* TiB2 in P6/mmm, hexagonal, In impurity, rich limits set by the pure elements or spontaneous vacancies, ignoring other compounds: RPBE on r2SCAN geometries (remark: not checked against measurements; may not be converged with the cell's size; this route is in doubt) equilibrium activation energy of diffusion as an interstitial, from its most stable site (Ti-rich) 10.03 eV, equilibrium activation energy of diffusion as an interstitial, from its most stable site (B-rich) 13.14 eV
* RhSi in Pnma, orthorhombic, Ir impurity, rich limits set by the pure elements or spontaneous vacancies, ignoring other compounds: optB86b-vdW on r2SCAN geometries (remark: not checked against measurements) equilibrium activation energy of diffusion as an interstitial, from its most stable site (Rh-rich) 3.85 eV, equilibrium activation energy of diffusion as an interstitial, from its most stable site (Si-rich) 5.42 eV
* TiSi2 in Cmcm, orthorhombic, Li impurity, rich limits set by the pure elements or spontaneous vacancies, ignoring other compounds: optB86b-vdW on r2SCAN geometries (remark: not checked against measurements) equilibrium activation energy of diffusion as an interstitial, from its most stable site (Ti-rich) 4.79 eV, equilibrium activation energy of diffusion as an interstitial, from its most stable site (Si-rich) 3.94 eV
* ZrC in Fm-3m, dissolved Cd, rich limits set by the pure elements or spontaneous vacancies, ignoring other compounds: r²SCAN (remark: not checked against measurements) equilibrium activation energy of diffusion as an interstitial, from its most stable site (Zr-rich) 6.74 eV, equilibrium activation energy of diffusion as an interstitial, from its most stable site (C-rich) 5.92 eV
* MoP in P-6m2, dissolved Be, rich limits set by the pure elements or spontaneous vacancies, ignoring other compounds: RPBE on r2SCAN geometries (remark: not checked against measurements) equilibrium activation energy of diffusion as an interstitial, from its most stable site (Mo-rich) 2.97 eV, equilibrium activation energy of diffusion as an interstitial, from its most stable site (P-rich) 1.86 eV
* WSi2 in I4/mmm, tetragonal, Be impurity, rich limits set by the pure elements or spontaneous vacancies, ignoring other compounds: PBEsol on r2SCAN geometries (remark: not checked against measurements; may not be converged with the cell's size; this route is in doubt) equilibrium activation energy of diffusion as an interstitial, from its most stable site (W-rich) 5.55 eV, equilibrium activation energy of diffusion as an interstitial, from its most stable site (Si-rich) 4.88 eV